1. α-cristobalite SiO2(101) surface with 4.9 single silanol groups per nm², band of the O-H stretch of weakly hydrogen-bonded OH bonded to Si (the higher in wavenumber of 2 such; 2 modes per cell) at the reacting site before the step O-H* + SiMe2(NMe2)2 → O-SiMe(NMe2)2* + CH4, in-plane cell area of 1.6 nm²: PBEsol (remark: such values missed their lab check in r2SCAN+rVV10) mean harmonic wavenumber weighted by IR intensity 3589 cm⁻¹